Simulation summary

formula  symmetry  system  method  result
LaCo8Si5  I4/mcm  -  r²SCAN  volume 12.5 Å³/atom
Cu3FeGeS5  P1  -  r²SCAN  volume 18.2 Å³/atom
BaAg2SiSe4  I222  gap: HSE06, wavelength: 589, thickness: 500  an independent-particle absorption spectrum (r²SCAN+rVV10, shifted to HSE06's gap)  calculated height of the onset of absorption above the band gap 1.36 eV; spread of the onset of absorption between polarisations 0.44 eV; absorption coefficient at 589 nm 0.27 per μm; limiting solar efficiency of a film 500 nm thick 7.9 %; refractive index at 589 nm 2.77; birefringence at 589 nm 0.228
Na2MgGeS4  Pc  -  HSE06  calculated band gap 3.97 eV
Tl2AgCoF6  Fm-3m  -  r²SCAN+rVV10  net magnetic moment 0.00 μB/atom
2H-tungsten diselenide  -  -  DD-r²SCANH with spin-orbit coupling  excess of the least direct gap over the band gap by DD-r2SCANH 0.25 eV
CeYCSe  R3m  -  PBE  net magnetic moment 0.14 μB/atom
GdNiIr4  Cmmm  -  r²SCAN  volume 16.4 Å³/atom